First-principles data

We ran r2SCAN on a sheet of WMoTe4 [Cm] (1 layer) and found that its electron affinity (EA) is 3.77 eV. When a sheet of 4H-PbI2 [P63mc] (1 layer) is calculated with LDA, the electron affinity (EA) is 4.19 eV.